Relaxed structures from a DFT study of these cases:
- interstitial P in RuO2 (P42/mnm)
- a neutral O vacancy in RuO2 (P42/mnm)
- P trapped at a vacancy of O in RuO2 (P42/mnm)
- a neutral Ru vacancy in RuO2 (P42/mnm)
- P trapped at a vacancy of Ru in RuO2 (P42/mnm)
- P migration by the interstitial mechanism in RuO2 (P42/mnm)

They can include metastable forms, forms that only their symmetry keeps from distorting, and reference structures, such as a clean host or a free molecule. Many lattices were held, and may come from another functional. Learned potentials proposed many of the starting structures, and made any amorphous part.

A supercell (96 O, 1 P and 48 Ru atoms), relaxed in r2SCAN:
145
Lattice="8.9758 8.9758 0 -8.9758 8.9758 0 0 8.9758 9.3422" pbc="T T T"
O -1.553 3.22 0
P 0.733 4.463 0
Ru -1.345 5.151 0
O 1.591 5.742 0
O -3.363 5.942 0.001
O -1.333 7.452 0.001
O -5.856 7.612 0.001
O 3.167 7.614 0
O 7.602 7.607 0
Ru 0.009 8.919 0
Ru -4.488 9.001 0.001
Ru 4.505 8.996 0.001
Ru 8.958 8.977 0
O -7.562 10.29 0
O 1.337 10.313 0
O -3.1 10.358 0
O 5.857 10.371 0
O -5.77 12.024 0
O 3.064 12.028 0
O -1.341 12.079 0
Ru -4.451 13.45 0
Ru 4.365 13.409 0
Ru 0.008 13.474 0
O -3.113 14.834 0
O 1.362 14.857 0.001
O 0.961 3.706 1.343
O -0.879 9.797 1.543
O 8.095 9.867 1.549
Ru -6.654 11.135 1.544
O 3.66 5.359 1.563
Ru -2.385 6.779 1.643
Ru 2.335 6.765 1.607
O 0.89 8.058 1.557
O 5.377 8.12 1.553
O -3.634 8.17 1.576
O -5.333 9.825 1.579
O 3.61 9.848 1.554
Ru -2.211 11.211 1.557
Ru 2.202 11.181 1.562
Ru 6.725 11.234 1.573
O -3.584 12.582 1.561
O 0.873 12.591 1.554
O 5.315 12.59 1.56
O -0.872 14.338 1.551
O 3.536 14.291 1.569
Ru -2.247 15.703 1.552
Ru 2.242 15.727 1.555
O 0.863 17.086 1.555
O -1.027 5.375 1.855
O 1.406 5.88 3.138
O -1.429 7.623 3.148
O 3.146 7.631 3.135
Ru -0.012 8.938 3.116
Ru -4.475 9.007 3.144
Ru 4.506 9.003 3.104
O 1.345 10.312 3.125
O -3.099 10.366 3.126
O 5.873 10.353 3.112
O -5.858 12.065 3.105
O -1.339 12.084 3.107
O 3.092 12.056 3.114
O 7.639 12.089 3.124
Ru -4.487 13.435 3.115
Ru 4.435 13.431 3.124
Ru 0.012 13.473 3.1
O -3.125 14.821 3.1
O 1.37 14.853 3.106
O -1.375 16.57 3.108
O 3.134 16.593 3.109
Ru -0.013 17.948 3.109
O 1.362 19.323 3.09
Ru 0.013 4.532 3.166
O 5.73 14.871 3.174
O -0.873 14.331 4.65
Ru -2.277 15.7 4.646
O -3.61 17.093 4.643
O 0.868 8.089 4.682
O -0.871 9.84 4.671
O -5.363 9.86 4.682
O 3.613 9.858 4.661
Ru -2.214 11.227 4.673
Ru 2.222 11.2 4.677
O -8.087 12.598 4.679
O -3.608 12.579 4.681
O 0.89 12.598 4.663
O 5.369 12.579 4.662
O -5.392 14.307 4.656
O 3.585 14.307 4.687
O 8.102 14.332 4.693
Ru -6.709 15.72 4.69
Ru 2.267 15.72 4.652
Ru 6.699 15.701 4.697
O 0.868 17.065 4.66
O 5.366 17.095 4.7
O -0.871 18.816 4.671
Ru -2.214 20.203 4.671
Ru 2.221 20.176 4.665
O -1.374 7.595 6.235
Ru -0.013 8.972 6.234
O -3.103 10.354 6.231
O -5.885 12.056 6.229
O -1.336 12.089 6.22
O 3.119 12.064 6.237
Ru -4.541 13.431 6.218
Ru 4.49 13.436 6.226
Ru 0.014 13.508 6.177
O 5.851 14.822 6.242
O -7.607 14.853 6.237
O -3.245 14.87 6.17
O 1.407 14.856 6.205
O -5.842 16.591 6.235
O -1.429 16.599 6.194
O 3.147 16.607 6.207
Ru -0.012 17.913 6.225
Ru -4.475 17.981 6.2
Ru 4.505 17.98 6.24
O -3.1 19.341 6.217
O 1.345 19.288 6.217
O -1.34 21.059 6.236
Ru 0.011 22.45 6.242
O 1.363 10.347 6.252
O -1.025 14.352 7.488
Ru 2.336 15.742 7.735
Ru -2.385 15.754 7.7
O -0.88 9.867 7.793
Ru 2.323 11.135 7.798
Ru -2.251 11.234 7.77
O -3.661 12.59 7.782
O -5.44 14.291 7.774
O 3.66 14.334 7.779
Ru -6.734 15.727 7.789
Ru 6.729 15.704 7.791
O 0.891 17.034 7.785
O -8.112 17.086 7.788
O -3.634 17.145 7.768
O 5.377 17.097 7.79
O -5.333 18.8 7.764
O -0.879 18.772 7.799
O 3.61 18.825 7.789
Ru -2.211 20.187 7.786
Ru 2.201 20.157 7.78
O -3.584 21.558 7.782
O 0.872 21.567 7.788
O -0.872 23.314 7.792
O 0.962 12.682 7.999

A supercell (96 O, 1 P and 48 Ru atoms), relaxed in r2SCAN:
145
Lattice="8.9758 8.9758 0 -8.9758 8.9758 0 0 8.9758 9.3422" pbc="T T T"
P 0.658 4.389 0.001
Ru -1.516 4.516 0.001
O 1.347 5.768 0
O -3.178 5.902 0.001
O 5.862 5.864 0
O -5.86 7.593 0
O -1.411 7.649 0.001
O 3.113 7.589 0
Ru -4.497 8.978 0
Ru 0.01 8.975 0
Ru 4.466 8.964 0
O -7.543 10.279 0
O -3.116 10.35 0
O 5.838 10.316 0
O 1.367 10.352 0
O -5.753 12.012 0.001
O -1.365 12.084 0
O 3.089 12.071 0
Ru 4.417 13.435 0.001
Ru -4.464 13.466 0
Ru -0.004 13.463 0
O 1.366 14.833 0
O -1.361 16.564 0
Ru 0.01 17.928 -0.001
O 1.004 3.701 1.358
Ru -6.637 11.13 1.547
O 5.363 12.593 1.548
O 3.62 5.357 1.554
Ru 2.272 6.745 1.596
Ru -2.309 6.851 1.604
O 0.881 8.095 1.555
O 5.358 8.098 1.551
O -3.646 8.163 1.575
O -5.342 9.804 1.588
O -0.863 9.848 1.555
O 3.595 9.841 1.554
O 8.092 9.771 1.578
Ru 6.731 11.146 1.576
Ru -2.237 11.214 1.559
Ru 2.232 11.219 1.566
O -3.593 12.599 1.559
O 0.869 12.597 1.563
O -0.878 14.327 1.559
O 3.59 14.318 1.562
Ru -2.241 15.704 1.557
Ru 2.242 15.702 1.559
O 0.878 17.068 1.56
O -1.052 5.396 1.689
Ru -0.023 4.514 3.11
O 1.357 5.871 3.12
O 3.126 7.603 3.116
O -1.39 7.654 3.139
Ru -4.498 8.984 3.149
Ru 0.013 8.98 3.116
Ru 4.48 8.974 3.103
O 5.829 10.341 3.132
O -3.118 10.355 3.124
O 1.361 10.358 3.123
O -5.84 12.071 3.1
O -1.361 12.081 3.116
O 3.123 12.092 3.119
O 7.634 12.06 3.1
Ru -4.481 13.457 3.115
Ru -0.005 13.463 3.122
Ru 4.49 13.467 3.118
O -3.118 14.834 3.111
O 1.362 14.836 3.114
O 5.792 14.897 3.138
O -1.357 16.558 3.117
O 3.12 16.57 3.12
Ru 0.006 17.934 3.122
O 1.369 19.329 3.093
O -8.1 12.614 4.649
O -3.615 17.084 4.644
O 0.888 8.099 4.665
O -0.865 9.85 4.677
O 3.593 9.851 4.655
Ru -6.743 11.233 4.663
Ru -2.236 11.215 4.676
Ru 2.234 11.233 4.68
O -3.591 12.6 4.678
O 0.876 12.614 4.694
O 5.384 12.6 4.665
O -5.375 14.315 4.665
O -0.887 14.318 4.688
O 3.6 14.316 4.678
O 8.089 14.319 4.655
Ru -6.729 15.696 4.676
Ru -2.251 15.712 4.664
Ru 2.246 15.697 4.667
Ru 6.725 15.713 4.679
O 0.887 17.075 4.677
O 5.361 17.084 4.699
O -0.866 18.826 4.665
O 3.592 18.826 4.687
Ru -2.236 20.191 4.667
O -1.357 7.583 6.226
Ru 0.008 8.958 6.219
O -3.147 10.34 6.21
O 1.371 10.353 6.249
O -5.853 12.091 6.224
O -1.342 12.06 6.242
O 3.136 12.072 6.243
Ru -4.485 13.466 6.226
Ru -0.023 13.49 6.233
Ru 4.494 13.457 6.228
O -7.613 14.836 6.229
O 1.356 14.847 6.223
O 5.858 14.834 6.232
O -3.184 14.896 6.206
O -5.855 16.57 6.223
O -1.39 16.629 6.205
O 3.125 16.579 6.226
Ru -4.499 17.96 6.194
Ru 0.012 17.956 6.226
Ru 4.48 17.95 6.24
O -3.118 19.331 6.219
O 1.36 19.334 6.22
O -1.361 21.056 6.227
Ru -0.005 22.439 6.221
O -1.052 14.371 7.655
Ru 2.271 15.721 7.746
Ru -2.309 15.827 7.74
O -0.883 9.77 7.763
Ru -2.244 11.145 7.765
Ru 2.34 11.131 7.796
O -3.612 12.593 7.796
O -5.386 14.318 7.782
O 3.62 14.333 7.789
Ru -6.734 15.701 7.783
Ru 6.735 15.704 7.785
O -8.097 17.067 7.782
O -3.646 17.139 7.768
O 0.88 17.071 7.787
O 5.358 17.073 7.791
O -5.341 18.78 7.755
O -0.863 18.824 7.788
O 3.595 18.816 7.788
Ru -2.237 20.19 7.784
Ru 2.231 20.195 7.776
O -3.593 21.575 7.783
O 0.869 21.573 7.779
O -0.878 23.303 7.784
O 1.004 12.678 7.985
O -1.134 11.659 9.341

A supercell (96 O, 1 P and 48 Ru atoms), relaxed in r2SCAN:
145
Lattice="8.9758 8.9758 0 -8.9758 8.9758 0 0 8.9758 9.3422" pbc="T T T"
O -1.325 3.126 0.008
O -3.121 5.861 0.006
O 5.814 5.851 0.008
O -5.846 7.592 0.002
O -1.379 7.608 0.004
O -3.107 10.345 0.005
O 1.359 10.361 0.001
O -1.365 12.092 0.006
O 3.108 12.102 0.01
Ru -0.008 13.476 0.01
Ru 4.497 13.453 0.009
O 1.381 14.827 0.01
Ru 2.184 6.961 1.481
O 5.358 8.114 1.548
O 0.82 8.205 1.541
O -5.306 9.747 1.541
O 8.106 9.838 1.548
Ru -6.673 10.99 1.481
Ru 6.73 11.203 1.544
Ru -2.242 15.724 1.544
O 1.111 3.765 1.561
O 3.377 5.21 1.56
O -0.908 5.357 1.573
Ru -2.255 6.735 1.563
O -3.601 8.101 1.564
O -0.884 9.852 1.564
O 3.621 9.87 1.558
Ru -2.231 11.218 1.563
Ru 2.234 11.224 1.559
O -3.578 12.595 1.574
O 0.871 12.599 1.56
O 5.363 12.583 1.559
O -0.874 14.346 1.559
O 3.618 14.33 1.56
Ru 2.256 15.705 1.56
O 0.867 17.058 1.557
P 2.244 4.488 2.336
O 1.522 5.621 3.113
O -1.381 7.602 3.125
O 3.114 7.64 3.099
Ru -4.47 8.975 3.129
Ru -0.016 8.978 3.128
Ru 4.492 8.986 3.11
O 1.363 10.345 3.113
O 5.855 10.335 3.109
O -3.105 10.351 3.125
O 7.503 12.039 3.132
O -1.347 12.088 3.116
O 3.11 12.089 3.112
O -6.009 12.33 3.111
Ru 0.006 13.476 3.113
Ru 4.483 13.453 3.113
O 1.379 14.84 3.112
O 5.837 14.841 3.115
O -3.015 14.889 3.132
O -1.367 16.593 3.109
O 3.127 16.584 3.114
Ru -0.003 17.941 3.11
O 1.374 19.287 3.1
Ru -0.23 4.429 3.191
Ru -4.258 13.523 3.191
O -3.618 8.128 4.687
O 0.882 8.059 4.665
O -0.868 9.825 4.687
O -5.369 9.894 4.665
O 3.617 9.853 4.666
Ru -2.199 11.204 4.68
Ru 2.233 11.21 4.663
O -3.528 12.598 4.713
O 0.884 12.601 4.663
O 5.346 12.579 4.671
O -0.858 14.349 4.671
O 3.605 14.327 4.663
O 8.017 14.332 4.713
O -5.252 14.386 4.711
Ru -6.659 15.73 4.726
Ru -2.219 15.736 4.692
Ru 2.256 15.718 4.663
Ru 6.688 15.725 4.679
O -3.611 17.087 4.669
O 0.872 17.075 4.666
O -0.876 18.817 4.668
Ru -2.269 20.168 4.692
Ru 2.172 20.173 4.726
O 0.765 21.517 4.712
O -1.39 7.59 6.235
Ru 0 8.932 6.228
O 1.356 10.322 6.208
O -3.097 10.363 6.235
O -5.883 12.112 6.237
O -1.32 12.08 6.232
O 3.11 12.074 6.217
Ru 0.018 13.477 6.216
Ru 4.472 13.45 6.216
O -7.58 14.816 6.238
O -3.1 14.831 6.24
O 5.809 14.848 6.231
O 1.379 14.854 6.217
O -5.857 16.602 6.25
O -1.359 16.591 6.247
O 3.133 16.607 6.208
Ru -0.002 17.948 6.223
Ru -4.484 17.956 6.223
Ru 4.488 17.997 6.229
O -3.128 19.314 6.247
O 1.37 19.303 6.249
O -1.387 21.074 6.239
Ru -4.461 13.446 6.259
Ru -0.026 22.458 6.259
O -0.858 9.83 7.779
Ru -2.2 11.222 7.787
Ru 2.226 11.194 7.756
O -3.589 12.576 7.807
O 0.894 12.615 7.778
O -5.343 14.33 7.797
O -0.893 14.338 7.765
O 3.595 14.312 7.777
Ru -6.718 15.693 7.799
Ru -2.248 15.71 7.792
Ru 2.263 15.734 7.755
Ru 6.688 15.707 7.786
O -8.115 17.029 7.783
O -3.604 17.069 7.769
O 0.878 17.097 7.775
O 5.346 17.098 7.78
O -5.365 18.808 7.776
O -0.882 18.836 7.769
O 3.628 18.875 7.784
Ru -2.239 20.195 7.792
Ru 2.231 20.213 7.799
O -3.595 21.566 7.766
O 0.856 21.576 7.798
O -0.898 23.328 7.807
Ru -0.023 13.537 9.289
O 1.322 14.944 9.303
O 7.581 16.577 9.328
O 3.112 16.666 9.302
Ru -4.457 17.929 9.324
Ru -0.029 17.976 9.323
Ru 4.505 17.995 9.336
O -7.599 19.237 9.301
O 5.883 19.327 9.328
O -5.809 20.96 9.304
Ru -4.465 22.367 9.29
Ru -0.017 26.884 9.335

A supercell (96 O, 1 P and 48 Ru atoms), relaxed in r2SCAN:
145
Lattice="8.9758 8.9758 0 -8.9758 8.9758 0 0 8.9758 9.3422" pbc="T T T"
O -1.372 3.17 0.043
O -3.146 5.839 0.039
O -1.409 7.696 0.013
Ru 0.012 9.005 0.005
Ru 4.485 8.961 0.001
O 5.861 10.314 0.007
O 1.373 10.353 0.004
O -1.381 12.084 -0.001
Ru -0.009 13.449 0.001
O -3.105 14.847 0.002
O -1.357 16.578 0.006
P -2.091 4.613 0.297
O 5.757 12.845 1.317
O -1.096 5.243 1.383
O 3.571 14.334 1.547
O 1.003 3.596 1.595
O 3.615 5.367 1.555
Ru 2.246 6.756 1.568
Ru -2.291 6.956 1.635
O 0.88 8.13 1.561
O 5.364 8.091 1.555
O -3.66 8.195 1.588
O -5.361 9.82 1.569
O 3.611 9.838 1.556
O 8.122 9.768 1.585
O -0.863 9.88 1.56
Ru 6.772 11.06 1.602
Ru -6.677 11.182 1.559
Ru -2.262 11.22 1.555
Ru 2.248 11.221 1.569
O -3.608 12.611 1.554
O 0.873 12.591 1.561
O -0.877 14.317 1.561
Ru -2.228 15.707 1.564
Ru 2.216 15.708 1.554
O 0.878 17.084 1.559
Ru 0.013 4.426 3.128
O 1.32 5.864 3.096
O 3.107 7.601 3.123
O -1.348 7.685 3.147
Ru 4.475 8.95 3.108
Ru -4.517 8.975 3.147
Ru 0.027 9.031 3.121
O 5.839 10.31 3.123
O -3.141 10.353 3.114
O 1.389 10.382 3.129
O 7.642 12.012 3.124
O -5.813 12.071 3.119
O -1.388 12.089 3.112
O 3.183 12.115 3.092
Ru -0.011 13.449 3.123
Ru -4.487 13.483 3.11
Ru 4.513 13.541 3.109
O -3.11 14.84 3.116
O 1.344 14.835 3.112
O 5.848 14.937 3.136
O -1.349 16.563 3.125
O 3.1 16.564 3.118
Ru 0.023 17.941 3.138
O 1.391 19.312 3.116
O 3.617 9.851 4.647
Ru 2.204 6.732 4.662
Ru -2.208 6.759 4.693
O -3.606 8.109 4.688
O 0.873 8.131 4.669
O -0.865 9.891 4.673
Ru -6.722 11.224 4.666
Ru -2.272 11.223 4.662
Ru 2.291 11.246 4.668
O -8.088 12.602 4.664
O -3.616 12.616 4.67
O 0.89 12.607 4.688
O 5.405 12.632 4.651
O -5.39 14.344 4.654
O -0.888 14.301 4.691
O 3.614 14.321 4.656
O 8.085 14.307 4.66
Ru -2.226 15.697 4.679
Ru 2.224 15.687 4.669
O -3.613 17.055 4.66
O 0.879 17.061 4.693
O -0.88 18.812 4.679
O 3.597 18.822 4.696
Ru -2.259 20.182 4.678
O -1.342 7.626 6.245
Ru 0.01 9.02 6.224
O -3.141 10.325 6.212
O 1.407 10.36 6.215
O -5.858 12.097 6.22
O -1.388 12.065 6.222
O 3.193 12.075 6.221
Ru 0.008 13.395 6.234
Ru -4.507 13.492 6.207
Ru 4.52 13.483 6.218
O 1.337 14.822 6.243
O -7.66 14.857 6.216
O -3.133 14.867 6.24
O 5.878 14.858 6.232
O -5.882 16.572 6.214
O -1.353 16.58 6.246
O 3.123 16.57 6.209
Ru -4.502 17.932 6.197
Ru 4.477 17.931 6.235
Ru 0.005 17.955 6.236
O -3.136 19.32 6.226
O 1.356 19.328 6.21
O -1.374 21.051 6.229
Ru -0.014 22.426 6.226
Ru -2.294 11.164 7.739
O 0.996 12.554 7.731
O -5.471 14.33 7.748
O -0.876 9.867 7.789
Ru 2.319 11.183 7.772
O -3.669 12.573 7.776
O 3.629 14.342 7.774
Ru -6.782 15.73 7.774
Ru 2.259 15.726 7.763
Ru 6.754 15.718 7.793
Ru -2.285 15.834 7.777
O -8.109 17.114 7.776
O -3.636 17.131 7.755
O 0.879 17.089 7.794
O 5.365 17.071 7.79
O -5.351 18.788 7.766
O -0.871 18.835 7.786
O 3.606 18.806 7.786
Ru -2.256 20.19 7.784
Ru 2.231 20.175 7.765
O -3.595 21.591 7.782
O 0.866 21.562 7.781
O -0.881 23.296 7.787
O -1.29 14.105 8.198
Ru 0.363 13.4 9.318
Ru 4.501 13.481 9.337
O 1.487 14.869 9.331
O -5.877 16.576 9.335
O 3.125 16.585 9.339
Ru -8.963 17.955 9.341
Ru -4.513 17.954 9.337
O -7.575 19.316 9.336
O -3.132 19.328 9.34
O -5.799 21.037 9.34
O 3.048 21.016 9.327
Ru 4.268 22.411 9.279
O 1.337 23.823 9.338

A supercell (96 O, 1 P and 48 Ru atoms), relaxed in r2SCAN:
145
Lattice="8.9758 8.9758 0 -8.9758 8.9758 0 0 8.9758 9.3422" pbc="T T T"
Ru -4.478 4.525 0.002
Ru -0.068 4.451 0
O 1.353 5.793 0.017
O -1.366 7.649 0.003
Ru 4.453 8.933 0.005
Ru 0.02 9.004 0.006
O -3.13 10.322 0.005
O 1.391 10.361 0.007
O -1.39 12.078 0.002
O 3.13 12.119 0.009
O 1.351 14.816 -0.001
O -0.906 5.43 1.519
Ru 2.236 6.718 1.545
O -3.63 8.076 1.54
O -5.245 9.794 1.524
O 8.023 9.833 1.481
Ru -6.488 11.162 1.496
Ru 6.61 11.176 1.5
Ru -2.214 15.726 1.545
O 3.634 5.377 1.56
Ru -2.252 6.776 1.552
O 0.874 8.11 1.557
O 5.348 8.083 1.556
O 3.595 9.827 1.56
O -0.86 9.867 1.561
Ru -2.261 11.207 1.559
Ru 2.262 11.235 1.562
O -3.584 12.621 1.552
O 0.864 12.583 1.559
O 5.343 12.612 1.563
O -0.869 14.334 1.555
O 3.605 14.366 1.556
Ru 2.208 15.705 1.555
O 0.859 17.105 1.561
O 0.7 3.171 1.822
Ru -0.081 4.764 3.115
O 1.369 5.933 3.115
O -1.379 7.646 3.115
O 3.098 7.59 3.114
Ru -4.463 8.917 3.114
Ru 4.46 8.944 3.114
Ru 0.017 8.998 3.115
O -3.114 10.324 3.114
O 5.794 10.329 3.114
O 1.386 10.361 3.115
O 7.684 11.97 3.114
O -5.715 12.06 3.114
O -1.384 12.082 3.114
O 3.125 12.112 3.115
Ru -0.015 13.446 3.114
Ru -4.438 13.509 3.115
Ru 4.48 13.503 3.116
O 1.345 14.832 3.114
O -3.078 14.864 3.115
O 5.865 14.861 3.115
O -1.419 16.616 3.115
O 3.093 16.574 3.114
Ru -0.053 17.96 3.115
O 1.566 19.278 3.114
P 0.212 20.271 3.114
O 0.7 21.123 4.405
O -0.905 5.429 4.71
Ru -2.251 6.776 4.678
O 0.875 8.11 4.673
O -5.245 9.794 4.704
O 3.595 9.827 4.669
O -0.86 9.867 4.668
Ru -6.487 11.161 4.732
Ru -2.261 11.206 4.668
Ru 2.262 11.236 4.668
Ru 6.61 11.177 4.728
O -3.584 12.621 4.677
O 0.864 12.582 4.67
O 5.343 12.612 4.667
O -0.869 14.334 4.673
O -5.342 14.353 4.669
O 3.605 14.366 4.674
Ru -6.74 15.695 4.683
Ru -2.214 15.726 4.685
Ru 2.207 15.705 4.673
O -3.628 17.059 4.672
O 0.859 17.105 4.668
O 5.346 17.051 4.689
O -0.952 18.81 4.747
O -1.365 7.648 6.227
Ru 0.021 9.004 6.223
O -3.13 10.321 6.223
O 1.391 10.361 6.223
O -1.39 12.077 6.226
O 3.13 12.119 6.221
Ru -0.011 13.434 6.233
Ru -4.447 13.508 6.233
Ru 4.497 13.502 6.229
O -7.623 14.769 6.212
O -3.069 14.847 6.232
O 1.35 14.816 6.229
O 5.87 14.858 6.233
O -5.878 16.556 6.234
O -1.331 16.594 6.244
O 3.083 16.561 6.242
Ru -4.522 17.91 6.223
O 1.45 19.308 6.242
O -1.44 21.051 6.241
Ru -0.067 22.403 6.229
O -5.794 12.117 6.255
Ru 4.488 17.896 6.265
Ru 0.025 17.983 6.254
O -3.193 19.306 6.261
O -0.864 9.871 7.778
Ru -2.282 11.202 7.769
Ru 2.274 11.239 7.771
O -3.604 12.616 7.792
O 0.848 12.556 7.794
O -0.856 14.322 7.809
O -5.356 14.351 7.781
O 3.619 14.352 7.791
Ru -6.762 15.672 7.776
Ru -2.203 15.719 7.795
Ru 2.212 15.673 7.794
Ru 6.773 15.719 7.777
O -3.604 17.046 7.757
O 5.371 17.045 7.814
O -8.098 17.077 7.77
O 0.877 17.077 7.801
O -5.368 18.806 7.773
O -0.864 18.847 7.794
O 3.607 18.806 7.798
Ru -2.282 20.179 7.801
Ru 2.273 20.215 7.801
O 0.849 21.532 7.777
O -3.603 21.592 7.779
O -0.855 23.299 7.763
Ru 0.026 9.006 9.317
O -1.441 12.075 9.329
Ru 4.529 13.509 9.339
O -3.106 14.858 9.34
O -5.891 16.561 9.328
O 3.097 16.556 9.337
Ru -4.487 17.897 9.305
O -7.525 19.308 9.329
O 5.782 19.306 9.309
O -5.794 21.094 9.316
Ru -0.01 22.41 9.338
O -3.069 23.823 9.339
O -1.33 25.57 9.328

A supercell (95 O, 1 P and 48 Ru atoms), relaxed in r2SCAN:
144
Lattice="8.9758 8.9758 0 -8.9758 8.9758 0 0 8.9758 9.3422" pbc="T T T"
O 3.132 3.155 0.004
Ru 4.511 4.524 0.004
O 1.355 5.854 0.002
O -1.357 7.596 0
O 3.109 7.603 0.002
O -6.082 7.919 0.015
Ru 0 8.985 0
Ru 4.487 8.962 0.001
O 1.378 10.349 0.004
O -1.365 12.102 0.006
O 3.12 12.091 0.003
Ru 0.004 13.457 0.005
O -3.093 14.844 0.008
O 1.366 14.831 0.015
P -6.92 9.209 0.66
O -3.596 8.089 1.547
O -5.56 9.678 1.496
O 8.108 9.888 1.544
Ru -6.81 11.352 1.507
O 0.804 3.673 1.557
O -0.883 5.361 1.557
O 3.618 5.384 1.551
Ru -2.238 6.722 1.554
Ru 2.23 6.737 1.554
O 0.867 8.109 1.554
O 5.377 8.099 1.556
O 3.62 9.84 1.557
O -0.877 9.856 1.556
Ru -2.244 11.233 1.567
Ru 2.254 11.211 1.567
Ru 6.719 11.22 1.556
O -3.608 12.608 1.559
O 0.874 12.572 1.558
O 5.357 12.586 1.556
O -0.86 14.331 1.569
O 3.641 14.262 1.569
Ru 2.289 15.544 1.615
Ru -2.212 15.712 1.569
O 1.115 17.241 1.604
Ru -0.019 4.504 3.128
O 1.362 5.867 3.11
O -1.373 7.601 3.109
O 3.108 7.612 3.106
Ru -4.483 8.906 3.145
Ru -0.011 8.986 3.102
Ru 4.499 8.963 3.107
O -3.169 10.338 3.095
O 1.381 10.337 3.124
O 5.858 10.346 3.114
O -5.866 12.125 3.112
O -1.391 12.092 3.125
O 3.12 12.073 3.133
O 7.586 12.104 3.117
Ru -0.006 13.424 3.123
Ru 4.497 13.445 3.136
Ru -4.488 13.489 3.105
O -3.099 14.837 3.115
O 1.38 14.767 3.138
O 5.858 14.822 3.113
O 3.159 16.482 3.148
O -1.325 16.595 3.114
O 1.332 19.414 3.128
Ru -0.019 18.027 3.161
O -0.901 9.867 4.643
Ru 2.233 6.743 4.661
O 0.852 8.103 4.657
O 3.631 9.837 4.669
Ru -6.714 11.235 4.67
Ru -2.293 11.223 4.662
Ru 2.253 11.192 4.7
Ru 6.721 11.229 4.673
O 0.867 12.541 4.684
O -8.092 12.603 4.673
O -3.642 12.607 4.669
O 5.349 12.578 4.696
O -0.851 14.315 4.681
O 3.599 14.314 4.691
O 8.098 14.345 4.684
O -5.359 14.367 4.663
Ru -2.204 15.701 4.669
Ru 2.223 15.686 4.696
Ru 6.726 15.699 4.666
O -3.591 17.063 4.656
O 0.886 17.104 4.676
O 5.369 17.074 4.679
O -0.895 18.837 4.688
O 3.593 18.797 4.668
O -1.395 7.615 6.212
Ru -0.031 8.99 6.185
O -3.161 10.354 6.22
O -5.849 12.109 6.235
O -1.402 12.087 6.215
Ru 0.009 13.417 6.235
Ru -4.498 13.503 6.227
O -7.598 14.818 6.218
O -3.103 14.841 6.219
O 5.845 14.823 6.229
O -5.876 16.596 6.218
O -1.329 16.567 6.224
O 3.105 16.565 6.239
Ru -4.461 17.931 6.206
Ru 4.473 17.936 6.235
Ru 0.008 17.968 6.237
O -3.104 19.32 6.226
O 1.377 19.342 6.226
O -1.36 21.082 6.217
Ru 0.005 22.437 6.233
O 1.386 10.312 6.26
O 3.099 12.077 6.261
Ru 4.47 13.456 6.252
O 1.358 14.809 6.25
O -0.913 9.888 7.723
Ru -6.8 15.719 7.75
O -8.187 17.051 7.713
Ru -2.292 11.237 7.771
O 0.86 12.529 7.815
O -3.629 12.609 7.771
O -0.868 14.314 7.771
O -5.376 14.39 7.797
O 3.614 14.35 7.798
Ru -2.208 15.685 7.776
Ru 2.228 15.702 7.794
Ru 6.739 15.706 7.775
O -3.545 17.069 7.755
O 0.877 17.089 7.791
O 5.36 17.071 7.786
O -5.265 18.837 7.766
O -0.865 18.836 7.785
O 3.608 18.814 7.792
Ru -2.227 20.22 7.773
Ru 2.255 20.199 7.788
O -3.607 21.579 7.796
O 0.879 21.565 7.792
O -0.863 23.314 7.789
Ru 2.269 11.175 7.859
Ru -0.078 9.03 9.253
O -1.397 12.095 9.332
Ru -4.485 13.465 9.333
Ru -0.025 13.457 9.331
O -3.11 14.829 9.333
Ru -4.301 17.985 9.278
O -3.036 19.35 9.334
O 5.845 19.322 9.341
O -1.373 25.545 9.341
